Crystal & Symmetry & System & Theory & Remark & Result \\
\hline
Mo/o-Hf$_{0.5}$Zr$_{0.5}$O$_2$/Mo stack in short circuit ((001)-oriented Pca2_1 film, (110)-oriented metal) & - & 8 cation planes thick, ordered alloy, bcc Mo strained to fit the film, abrupt single-domain model, polarization counted from cubic fluorite, with 1/6 O removed for each outermost cation at its top interface & RPBE on r²SCAN+rVV10 geometries & not checked against measurements; such voltages were far off in lab checks, mostly with the wrong sign & built-in voltage (top electron barrier minus bottom, at zero displacement field) 0.08 V \\
fluorinated bixbyite In2O3(111), with 3.4 F per nm² & - & reaction In* + 3 F* + 2 H2O(g) → In vacancy + InF(OH)2(g) + 2 HF(g) at a top In atom (originally bonded to 3 O and 3 F), 1.78 nm² cell & HSE06-D3(BJ)//r²SCAN+rVV10 & r2SCAN+rVV10 missed its lab check on which materials etch & overall reaction energy per atom removed 6.63 eV \\
IrCp(CO)2 adsorbed on Ir(211) precovered with 5.5 H per nm² & - & lateral cell area: 1.82 nm² & r²SCAN+rVV10//rev-vdW-DF2 & the same calculation in rev-vdW-DF2 missed its lab check on clean surfaces; an adsorbate's ring lies on the surface, and has nearly left its metal & adsorption energy (negative if bound) -4.24 eV \\
non-crystalline In–Ga–Zn oxide with [In]:[Ga]:[Zn] = 2:3:1 & - & O atom (bonded to 1 In, 2 Ga and 1 Zn; 2.39 Å from the defect) at an O vacancy holding one H (charge +1; as H on metal; the missing O was bonded to 1 In and 2 Ga; nearest metals Ga at 1.8 Å, In at 2.2 Å, Ga at 2.5 Å, Ga at 3.4 Å and Ga at 3.8 Å) & LAK on r²SCAN geometries & such values missed their lab check; a learned potential made the glass & quadrupole coupling C_Q of ¹⁷O -1.79 MHz \\
otherwise clean GaSb(110) & - & reaction CH3* + H* → CH4(g) (recombinative desorption) at two bonded surface atoms (Ga-CH3 and Sb-H), 1.58 nm² cell & transition-state theory on RPBE//r²SCAN+rVV10 & r2SCAN+rVV10 missed its lab check on barriers & log10 of the rate constant of crossing the barrier in s⁻¹ (400 °C) 3.4; log10 of the rate constant of crossing the barrier in s⁻¹ (550 °C) 5.2; log10 of the rate constant of crossing the barrier in s⁻¹ (700 °C) 6.4 \\
gas-phase dissociative electron attachment e⁻ + BMe2(OPh) → BMe(OPh)⁻ + CH3 & - & - & r²SCAN-D4//ωB97X-D3(BJ) & not checked against measurements & thermochemical threshold energy at 0 K 3.87 eV \\
hydrogen transfer from cyclo[CH$_2$CH$_2$CH$_2$CH$_2$CH$_2$CH$_2$]* to the mixed Mo–Si-terminated tetragonal MoSi$_2$(110) surface, giving cyclo[CH$_2$CH$_2$CH$_2$CH$_2$CH$_2$CH]* + H* & - & - & RPBE//rev-vdW-DF2 & - & energy of the transition state relative to the gas-phase reactant 1.38 eV \\
lone Li atom on free-standing graphene with a single C vacancy, strained by +2% biaxially & - & - & r²SCAN+rVV10 & this method missed its lab check & energy relative to an adatom on the pristine sheet (at its deepest site) -1.47 eV; energy relative to an adatom on the pristine sheet (at the transition state for passing through) 0.92 eV \\
Zn_5 cluster adsorbed on the α-cristobalite SiO$_2$(101) surface at a coverage of 4.9 single silanols/nm² & - & lowest-energy structure found, unreacted with the surface & rev-vdW-DF2 & the same calculation in r2SCAN+rVV10 missed its lab check; a larger cell may hold a lower, longer shape & binding energy per atom against isolated adatoms (positive if bound) 0.12 eV; energy to detach one atom as an isolated adatom 0.09 eV; energy per atom relative to the bulk metal 0.86 eV; binding energy per atom against free atoms (positive if bound) 0.24 eV; energy to split into adsorbed clusters of 3 and 2 atoms 0.41 eV \\
the gas-phase oxidative addition Rh(Me-amd)(CO)2 + Si2H6 → Rh(Me-amd)(SiH3)2(CO)2 & - & Me-amd: N,N'-dimethylacetamidinate & ωB97M-V//ωB97X-D3(BJ) & this method missed its lab check on transition metals' reaction enthalpies & reaction enthalpy at 298 K -68.0 kJ/mol; Gibbs energy of reaction at 100 °C and 1 bar -6.9 kJ/mol; Gibbs energy of reaction at 200 °C and 1 bar 10.3 kJ/mol; Gibbs energy of reaction at 300 °C and 1 bar 27.3 kJ/mol; Gibbs energy of reaction at 400 °C and 1 bar 44.3 kJ/mol \\
the gas-phase protolysis Zr(N(CH3)2)4 + N2H4 → Zr(N(CH3)2)3(NH2NH) + HN(CH3)2 & - & - & r²SCAN-D4//ωB97X-D3(BJ) & the same calculation in ωB97M-V missed its lab check on transition metals' reaction enthalpies & reaction enthalpy at 298 K -26.4 kJ/mol \\
F diffusion along the coincidence interface of Rh(111) with bcc Ta(110) & - & heterointerface cell of 6:5 surface cells at 19.5°, Ta lattice strained to fit by -0.4% and -2.4% & RPBE & the same calculation in r2SCAN missed its lab check; an idealized interface; metastable, as the host can rebuild around the defect; the defect probably lies lower away from the interface & segregation energy from its most stable site in bulk Rh (negative if bound) -1.38 eV \\
reaction Cu(hfac)2(g) + 3 AlH3(N(CH3)3)(g) → CuAl(s) + 2 AlH2(hfac)(g) + 3 N(CH3)3(g) + 5/2 H2(g) & - & hfac: hexafluoroacetylacetonate & optB88-vdW//rev-vdW-DF2 & this method missed its lab check, putting depositions too far uphill & electronic reaction energy -3.09 eV; reaction free energy with each gas at 1 bar (200 °C) -5.49 eV; reaction free energy with each gas at 1 bar (300 °C) -5.95 eV; reaction free energy with each gas at 1 bar (400 °C) -6.41 eV \\
metathesis reaction ZrH$_2$F$_2$ + SiH$_4$ → ZrH$_3$F + SiH$_3$F in the gas phase & - & - & ωB97X-D3(BJ) & - & reaction entropy at 298 K and 1 bar 7.5 J/(mol K); zero-point contribution to the reaction enthalpy -1.4 kJ/mol \\
cubic NbN & Fm$\bar{3}$m & one-dimensional strain normal to (111), laterally clamped & r2SCAN meta-GGA & in r2SCAN the structure is unstable, or nearly so, even before it's strained & distance between the Nb-N neighbours that the load stretches most (at 15% tensile strain) 2.321 Å; distance between the Nb-N neighbours that the load stretches most (at 18% tensile strain) 2.345 Å; distance between the Nb-N neighbours that the load stretches most (at 21% tensile strain) 2.370 Å; distance between the Nb-N neighbours that the load stretches most (at 24% tensile strain) 2.395 Å; distance between the Nb-N neighbours that the load stretches most (at 27% tensile strain) 2.420 Å; distance between the Nb-N neighbours that the load stretches most (at 30% tensile strain) 2.446 Å \\
CH3CH(CH3)NCHCH3 adsorbed on Ni/Si-terminated NiSi(010) (axes b < a < c) & - & - & detailed balance with unit sticking on RPBE//rev-vdW-DF2 & the same calculation in rev-vdW-DF2 missed its lab check on binding energies & log10 of the desorption rate constant in s⁻¹ (200 °C) 11.3; log10 of the desorption rate constant in s⁻¹ (300 °C) 12.6; log10 of the desorption rate constant in s⁻¹ (400 °C) 13.5 \\
initially bare InP(110), after adsorbing 1.4 I per nm² & - & reaction HI(g) → I(surface) + 1/2 H2(g), 1.47 nm² cell & RPBE//r²SCAN+rVV10 & r2SCAN+rVV10 missed its lab check on metals & mean reaction energy (from zero up to this coverage) -0.67 eV \\
theta-TaN & P$\bar{6}$m2 & C–vacancy defect pair (CN–VN), at the lowest point of the migration energy curve & GGA-PBEsol & a rival form or path lies close; a doubtful electronic state; not checked against measurements & relaxation volume 0.8 Å³ \\
AlN & - & Be–vacancy defect pair (BeAl–VN), q = 0 & r2SCAN meta-GGA & the vacancy's electrons may be shared out unevenly & Bader charge of N (mean over 2 atoms 3.3 Å from the defect's centre) -2.40 e; Bader charge of Al (mean over 2 atoms 3.5 Å from the defect's centre) 2.40 e; Bader charge of Al (mean over 2 atoms 3.7 Å from the defect's centre) 2.40 e; Bader charge of N (mean over 2 atoms 3.8 Å from the defect's centre) -2.40 e \\
an O vacancy with added F near the interface of monoclinic HfO2(001) on amorphous SiO2 & - & 0.6 Å into the amorphous SiO2 from interface 1 & r2SCAN meta-GGA & one site in one model; not checked against measurements & binding energy (positive if bound) relative to interstitial F 4.7 Å into the amorphous SiO2 (Fermi level at the VBM of monoclinic HfO2) 2.49 eV; binding energy (positive if bound) relative to interstitial F 4.7 Å into the amorphous SiO2 (Fermi level at mid-gap of monoclinic HfO2) 2.49 eV \\
hexagonal MoP & P$\bar{6}$m2 & free-standing 3.02 nm thick (0001) film, conduction along [11$\bar{2}$0] at 300 K, ordered array of 5.5 nitrogen adatoms per nm² on the upper face of 19 atomic layers ending in molybdenum on both sides & RPBE on rescaled r²SCAN geometries & not checked against measurements & ballistic conductance per width (Fermi level shifted by -0.2 eV) 19.1 G₀/nm; ballistic conductance per width (Fermi level shifted by -0.1 eV) 20.0 G₀/nm; ballistic conductance per width (Fermi level shifted by +0.1 eV) 18.9 G₀/nm; ballistic conductance per width (Fermi level shifted by +0.2 eV) 17.9 G₀/nm \\
GaAs & - & Be–vacancy defect pair (BeGa–VAs), charge +1, spin 1/2, about Cs symmetry, nucleus: Be with 3 As at 2.20 to 2.21 Å, part of the defect, 4.4 Å from the atom with the most spin & PBEsol on HSE06 geometries & this charge is never the stable one & isotropic ⁹Be hyperfine coupling a -1.24 MHz; axial ⁹Be hyperfine coupling b (A∥ = a + 2b) -0.28 MHz; quadrupole coupling eQVzz/h of ⁹Be 1.59 MHz; net spin on the atom (in its Voronoi cell) 0.042 electrons \\
bare (100) facet of NiO & - & reaction Ni* + 2 HCl(g) + PMe3(g) → Ni vacancy holding 2 H + NiCl2(PMe3)(g) at a top Ni atom (originally bonded to 5 O), A = 1.38 nm² per surface cell & RPBE//r²SCAN+rVV10 & not checked against measurements; a structure isn't fully relaxed; another spin state is close in energy & overall reaction energy per atom removed -1.45 eV \\
diffusion of the interstitial O along the Σ5 (310)[001] symmetric tilt grain boundary in θ-CuAl2 & - & - & RPBE & not checked against measurements & migration barrier (along [001]) 0.75 eV; migration barrier (along [1-30]) 1.98 eV; migration barrier in the easiest direction minus the bulk's -0.32 eV; migration barrier in the easiest direction minus the bulk's, plus the segregation energy -0.49 eV \\
a-Ga$_2$O$_3$ & - & O atom (neighbours Ga at 1.83 Å (which has 4 O), Ga at 1.86 Å (4 O), Ga at 1.96 Å (6 O); 3.93 Å from the defect) at an O vacancy with one H 2.4 Å away (charge -1; as H on metal; the missing O was bonded to 4 Ga; the metals nearest to the vacant site are Ga at 1.2 Å, Ga at 1.5 Å, Ga at 3.2 Å, Ga at 3.4 Å and Ga at 3.4 Å) & HSE06 on r²SCAN geometries & such values missed their lab check; a learned potential made the glass; metals trap two of the electrons & quadrupole coupling C_Q of ¹⁷O 3.94 MHz; field-gradient asymmetry η 0.59 \\
single Au adatom on the Mo(211) surface & - & - & r²SCAN+rVV10 & the slab's magnetism may be an artefact & distance to the nearest Mo atom (at its lowest site) 2.67 Å; height above the clean surface's outermost atom (at its lowest site) 1.38 Å; Bader charge (at its lowest site) -0.74 e; magnitude of its Hirshfeld spin moment (at its lowest site) 0.01 μB \\
tetragonal TiAl$_3$ & I4/mmm & D0_22 structure & r2SCAN meta-GGA & - & lattice constant a 3.821 Å; lattice constant c 8.559 Å \\
monoclinic ZrO2 & P21/c & Ge on Zr's site next to Si on Zr's site, charge +1, C1 symmetry & HSE06 at r²SCAN's lattice & - & mean distance from Si to 4 O neighbours (for the defect's Si) 1.655 Å \\
near-interface Ga dangling bond (3 × N back bonds) with NH$_2$ added, SiO$_2$ on polar GaN faces & - & SiO$_2$/GaN interface 1, gallium-polar (0001) orientation of the GaN, 0.7 Å into the GaN & HSE06 hybrid DFT & one site in one model; its depth differs with its charge & net spin moment (charge state +1) 1 μB; largest Hirshfeld spin of one atom, on N (charge state +1) 0.73 μB \\
sodium in place of an zirconium atom in amorphous Ni$_{50}$Zr$_{50}$ & - & mean value over the sites sampled & RPBE on r²SCAN geometries & not checked against measurements; a learned potential made the glass; only 1 site gave a value; sites were chosen for an easy hop of the host's atom & binding energy to a neighbouring Zr vacancy (positive if they attract) 0.17 eV; barrier to hop into a neighbouring Zr vacancy 0.10 eV \\
zinc-blende GaP & F-43m & interstitial Co, in the lowest form on its migration path & r2SCAN meta-GGA & a rival form or path lies close; not checked against measurements & isotropic principal value of the elastic dipole (positive if it expands the crystal) (charge +1, Fermi level at the valence band top) 3.4 eV \\
non-crystalline In–Ga–Zn oxide with [In]:[Ga]:[Zn] = 1:1:4 & - & O atom (bonded to 1 In and 3 Zn; 2.91 Å from the defect) at an O vacancy with one H 4.2 Å away (charge -1; as H on metal; the missing O was bonded to 4 Zn; the metals nearest to the vacant site are Zn at 1.5 Å, Zn at 1.7 Å, In at 2.1 Å, Zn at 2.7 Å and Zn at 3.3 Å) & r2SCAN meta-GGA & such values missed their lab check; a learned potential made the glass; it may ionize in a larger cell; metals trap two of the electrons, and in HSE06 such forms are almost never as stable as charge +1; the sign means little, as η is near 1 & quadrupole coupling C_Q of ¹⁷O 2.82 MHz; field-gradient asymmetry η 0.99 \\